With DFT-PBEsol, we obtain for cubic Ru<sub>3</sub>HfB in Pm-3m, No. 221 a wavenumber of the lowest-lying optical phonon at the Brillouin zone centre (negative if imaginary) of 133.5 1/cm.